crystal  space group  system  functional  remark  result
diiron arsenide  P4/nmm  (001)-oriented surface, film 11.5 angstroms in thickness  DFT-PBEsol  -  specific surface energy 1.06 J/m²
Al₂B₅GaN₈  Pm  -  DFT-PBE  -  computed band-gap energy 4.09 eV
cadmium metastannate  R32  neutral Sn_{Cd}, vs. pure elements, 30 atoms/cell  BLYP  doubtful: it includes the strain energy of another functional's geometry  defect formation energy 0.78 eV
HfZrAlN3  C2  -  SevenNet-0 (machine-learned potential)  -  mean atomic volume 11.2 A^3/atom